r2SCAN on r2SCAN+rVV10 geometries gives a C atom (bonded to H and 2 C, and to Ru of the surface; C-C 1.43 to 1.46 Å, C-surface Ru 2.22 Å) of intact adsorbed Ru(acac)3 on bare Ru(0001) (coverage 0.63 per nm²) (remark: partly dissociated, with a bond stretched by over 18%) a ground-state partial charge on C from Bader analysis of -0.17 e, a Bader charge of C with the core hole (hole charge included) of -1.22 e and a Bader electrons gained by the adsorbate upon core-hole creation (overestimates the charge transfer) of 0.78.
PBEsol on r2SCAN geometries gives vacancy-mediated Re diffusion in Ta2AlC (tantalum aluminum carbide) (P63/mmc) (on Al's site, paired with a vacancy of Al) (remark: the same calculation in r2SCAN missed its lab check; diffusion in real samples may be far faster) an E_a for diffusion, equilibrium c_v, vs. bulk Al of 4.33 eV.
ωB97M-V//ωB97X-D3(BJ) gives the gas-phase dissociation W(NtBu)(NMe2)⁺ → W(NtBu) + NMe2⁺ (rearranged) (remark: not checked against measurements; a ground state's spin is unsure; spin-contaminated) a D(0 K) of 2.97 eV.
r2SCAN-D4/SMD//B3LYP-D4 predicts that H2O2 cleavage of the In-N bond in InF2(H2O)-NHIn(OH)2(H2O), a cluster model of InN, in aqueous solution, with the O-O bond of H2O2 left intact (3 further explicit waters, etchant at 1 mol/L, an alternative to the lowest path found, a path on which the metal first binds the new group) (remark: this method missed its lab check; the metal has fewer neighbors than in many solids, so may react far more easily than its film; the metal may hold too few waters; ωB97M-V's barriers on metals are below measured ones; forms with a further bridge, which can be much lower, were left out) has an effective activation Gibbs energy at 25 °C (maximum rise above the lowest preceding minimum, reactants included) of 65.4 kJ mol⁻¹.
HSE06+D3(BJ)//r2SCAN+rVV10 gives a single Bi adatom on monolayer MoTe2 (remark: the same calculation in r2SCAN+rVV10 missed its lab check on metal adatoms) an energy change on adsorbing an isolated atom on the surface (negative if bound) of -0.670 eV.
r2SCAN molecular dynamics gives one impact of a neutral 25 eV Ar atom on aminated monoclinic HfO2(001), with 3.8 bridging NH2 and 3.8 bridging OH per nm² (incident along the normal, aimed at a point 0.1 Å from the highest Hf atom, on a line that passes 1.90 Å from H 1.2 Å above the top and 1.82 Å from N 0.4 Å above the top, slab at 0 K, at the moment of the greatest force on the projectile) (remark: one trajectory, not a mean) a F_net on the projectile of 62.7 eV/Å, a d(projectile–nearest Hf) of 1.62 Å, a projectile depth coordinate measured from the host's highest atom (positive into the solid) of -0.61 Å and an E_kin of the projectile of 2.40 eV.
HSE06 ΔSCF on r2SCAN+rVV10 geometries gives a surface O atom (bonded to 2 Sn, and to Sn of the adsorbate; 0.6 Å below the adsorbate-free surface's top heavy atom) beside the adsorbed product of the step (O)2Sn(NMe2)2* + H2O → (O)2Sn(NMe2)(OH)* + HNMe2 (earlier: Sn(NMe2)4 binds at O-H and loses NMe2 as HNMe2, then the grafted group loses NMe2 as HNMe2 to another O-H) on hydroxylated rutile SnO2(110), with 4.7 terminal OH and 4.7 bridging OH per nm² (coverage 0.78 per nm²) (remark: its lab check passed, but had no case like this; one NMe2 had taken a further hydrogen beforehand, which the equation doesn't show; the product may have lower forms) an O 1s core-level binding energy (CLBE, from the surface's pre-adsorption vacuum level, aligned to one measured peak) of 536.20 eV and an O 1s BE shift from the substrate signal of 0.17 eV.
r2SCAN+rVV10 gives the reaction O-H* + Ti(OiPr)4 → O-Ti(OiPr)3* + iPrOH (first ligand exchange) on chlorinated α-Al2O3(0001), with 5.1 terminal Cl and 5.1 bridging OH per nm² (1.37 nm² cell) a ZPE(separated products) − ZPE(separated reactants) of -0.02 eV.